Computed values

Within MS0, tetragonal Zr₃GeO₈ (I4̄2m) (sheared by +0.75% between the [001] and [110] axes) is found to have a calculated bandgap of 4.67 eV.